DFT results

When trigonal barium nickel tantalate (P-3m1) is calculated with PBE0, the high-frequency dielectric constant is 4.30.